First-principles data

formula, symmetry, system, functional, remark, low-field ordinary Hall constant at 295 K for a field applied along the a direction (positive if hole-like) [×10⁻¹⁰ m³/C], low-field ordinary Hall coefficient R_H at 295 K for B ∥ c [×10⁻¹⁰ m³/C], orientationally averaged weak-field ordinary Hall coefficient at 295 K [×10⁻¹⁰ m³/C]
NiAs-type IrSb, -, structure optimized with r2SCAN, r2SCAN + Boltzmann transport with a constant relaxation time, this method missed its lab check on Hall coefficients for a constant mean free path; the lattice has imaginary phonons at 295 K in one or more functionals; a component's sign depends on the scattering that is assumed, 0.422, 1.83, 0.891
Ru4Al3B2, P4/mmm, r2SCAN structure, LAK + Boltzmann transport with a constant mean free path, the same calculation in r2SCAN missed its lab check; the mean Hall coefficient's sign depends on the scattering that is assumed; so anisotropic that a polycrystal's value can lie far from the mean, 3.24, -8.63, -0.718